Calculated properties

r2SCAN on HSE06 geometries run on 4H-SiC, oxygen atom occupying a carbon lattice site, 4H polytype, charge +1, spin 1/2, on the hexagonal site of C, about Cs symmetry, nucleus: C with 4 Si at 1.88 to 1.90 Å, 4.59 Å from the atom with the most spin, mean of 2 alike (remark: in a test radical the isotropic part was over 25% off the all-electron value) finished: A_iso(¹³C) = 19.2 MHz, dipolar part of the ¹³C hyperfine interaction, (A∥ − A_iso)/2 = 0.99 MHz